First-principles data

- amorphous InGaZnO4 generated with a cooling rate of 270 K/ps, Ga atom (bonded to 4 O; 3.90 Å from the defect) at an O vacancy (charge +2; the missing O was bonded to 1 In, 1 Ga and 1 Zn; nearest metals In at 1.9 Å, Zn at 2.0 Å, Ga at 2.5 Å, Ga at 3.1 Å and Ga at 3.3 Å): r²SCAN (remark: such values missed their lab check; a learned potential made the glass) ⁷¹Ga QCC (C_Q) 14.8 MHz, ηQ 0.23